Simulation summary

Calculations on Ge3C (#115) with optPBE-vdW yield a lowest zone-center optical phonon frequency (negative if imaginary) of 96.99 cm^-1.
With DD-RSH-CAM, we obtain for Rb2NiF6 (#225) a calculated band gap E_g of 8.51 eV.
Calculations on Pt10CuNi (#44) with optPBE-vdW yield a magnetization M of 0.00 μB/atom.
Calculations on MoVSe4 (#187) with LDA+SOC yield a maximum site-projected spin moment of 0.585 μB and a magnitude of the largest atomic orbital magnetic moment of 0.004 μB.
With DFT-PBEsol, we obtain for CuZr3N (#47) a density of states within about 0.2 eV of the Fermi energy of 0.671 states/eV per atom, a ħω_p (directional average) of 3.983 eV and a ⟨ρλ⟩ (orientational average) of 12.68 10⁻¹⁶ Ω m².
With DFT-PBEsol, we obtain for CsClF2 (#12) a volume of 28.2 Å³ per atom.
Calculations on TaTi2Al4 (#139) with PET-OMAD-S (machine-learned potential) yield a ΔH_f of -0.26 eV per atom.
Calculations on ordered Pt3Si0.5Ge1.5 (#12) (uniaxial [100] strain of +1.6%, laterally clamped) with DFT (r2SCAN) yield a lowest zone-center optical phonon frequency (negative if imaginary) of 43.96 cm^-1.